Calculated properties

GeSi3 in P-4m2, O on Ge's site, an ordered alloy / r²SCAN / nearest-neighbour O–Si distance, charge state 0 1.68 Å / off-center distance of the O dopant, charge state 0 1.17 Å / nearest-neighbour O–Si distance, charge state -1 1.68 Å / off-center distance of the O dopant, charge state -1 1.23 Å